Simulation summary

film of hexagonal Ru (0001) on tetragonal ZrO₂ (101)
functional: r²SCAN+rVV10
remark: this method failed a lab check: work of separation
work of separation (WoS): 1.65 J m⁻²